DFT results

Task: estimate the ωB97X-D3(BJ) result for the transition state of the gas-phase ligand exchange Ir(acac)3 + BH3 → IrH(acac)2 + BH2OC(CH3)(CHC(CH3)(O)) (singlet path, step 2 of 2; acac: acetylacetonate).
Answer: B-O distance (bond that the reaction forms) 1.40 Å and B-O Mayer bond order (bond that the reaction forms) 1.10